Computed values

Calculations on the bond scission O3(a) → O2(a) + O(a) on Ru(0001) with an ethylbenzene adlayer of 1.3 molecules/nm² (1.59 nm² cell, PhEt: ethylbenzene) with RPBE//rev-vdW-DF2 (remark: an adsorbed state may be short-lived; no saddle, as the path falls straight to the products; a reactant or product has no intact minimum) yield an energy of the proposed path's top above the separately adsorbed products of 3.23 eV.